Simulation summary

tetragonal Sr₂YFe₃O₈ [P4/mmm, No. 123]
functional: PBE+U
highest spin magnetic moment among all atomic sites: 4.170 Bohr magnetons

monoclinic Ba₃V₄O₉ [C2, No. 5]
functional: PBE+U
highest spin magnetic moment among all atomic sites: 1.890 Bohr magnetons